Computed values

When a Ga atom (bonded to 5 O at 1.86 to 2.14 Å) in amorphous Ga-Zn-O with Ga:Zn = 1:1 (quenched, defect-free, sample ID 4) is calculated with r2SCAN (remark: such values missed their lab check; a learned potential made the glass), the ⁷¹Ga QCC (C_Q) is 12.7 MHz and the electric field gradient asymmetry parameter is 0.53.

We ran PBEsol on the band of the wag of SiH2 bonded to C and Si (mixed with the rock of CH3 bonded to Si; Si-C stretch of CH3 bonded to Si; one mode per cell) at the reacting site after the step SiH3CH3(g) → SiH2CH3* + H* (at the two atoms of one dimer (bare Si and bare Si)) on clean Si0.25Ge0.75(001)-2×1 (2.5 nm² cell) (remark: the product may have lower forms) and found that its band position (harmonic approximation) is 636 1/cm.

When B on Si's site next to B on Si's site in Si2N2O [Cmc21] (charge -1, spin 1/2, about C1 symmetry, nucleus: O with 2 Si at 1.62 to 1.63 Å, 2.82 Å from the atom with the most spin) is calculated with HSE06, the a_iso(¹⁷O) is -3.64 MHz, the anisotropic part b of the ¹⁷O hyperfine interaction (A∥ = a_iso + 2b) is -3.08 MHz, the ¹⁷O quadrupole coupling constant is -5.54 MHz, the asymmetry parameter η is 0.09, the spin-up minus spin-down electron count in the atom's Voronoi cell is 0.016 electrons and the s-orbital spin population in the atom's PAW sphere is 0.001 electrons.

We ran HSE06 on r2SCAN geometries on a Ga atom (bonded to 4 O; 3.24 Å from the defect) at an O vacancy holding one H (charge +1; as H on metal; the missing O was bonded to 1 Ga and 2 Zn; nearest metals Ga at 1.9 Å, Zn at 1.9 Å, Zn at 2.5 Å, Ga at 3.3 Å and Zn at 3.4 Å) in amorphous In-Ga-Zn-O (In:Ga:Zn = 1:1:2) (remark: such values missed their lab check; a learned potential made the glass) and found that its ⁷¹Ga QCC (C_Q) is -5.0 MHz.

When substitutional Mg on the Sn site in rutile stannic oxide [#136] (total spin moment of 1 μB in the -1 charge state and 0 μB in the -2 charge state) is calculated with r2SCAN (remark: such barriers missed their lab check, and real ones can be far lower), the classical activation energy for electron capture at charge -1, from the CC diagram is 0.32 eV.

When interstitial Pt in Pb2ZrTiO6 [R3m] (in the growth that favours it most, with chemical potentials relative to the elements of 0 eV for Pt) is calculated with r2SCAN with HSE06 band edges + a hydrogenic model with r2SCAN's band mass (remark: a lower state may be missing; not checked against measurements), the ΔE_f(q = 0) with the Fermi energy at the VBM is 6.50 eV.

When a surface Zn atom (bonded to 3 O, and to Cl of the adsorbate; 1.1 Å below the adsorbate-free surface's top heavy atom; one of 3 alike) beside reacted SiMe3Cl (split into C3H9FSi (with F from the slab, with no bond to the surface) and Cl (on Zn)) on fluorinated wurtzite ZnO(0001), with 5.6 bridging F per nm² (surface concentration Γ = 0.92 nm⁻²) is calculated with r2SCAN ΔSCF on r2SCAN+rVV10 geometries (remark: its lab check passed, but had no case like this; the slab has an unscreened polarization field; the slab's own field lowers the top's lines by roughly 0.2 eV against the substrate's; other products may be lower), the Zn 2p3/2 relative binding energy (substrate line set to zero) is 0.57 eV and the initial-state component of the Zn 2p3/2 binding energy shift with respect to the substrate line is 0.23 eV.

We ran r2SCAN+rVV10 on Hf-substituted wurtzite Al₀.₇₅Sc₀.₂₅N (cation-site fraction 6.25%) with compensating cation vacancies (cation-site fraction 2.08%) (film orientation (0001), -2% biaxial strain, single quasi-random Al₃₂Sc₁₂Hf₃N₄₈ supercell, lowest unconstrained path located for switching 48 formula units) (remark: not checked against measurements) and found that its polarisation switching barrier is 70.9 meV per formula unit.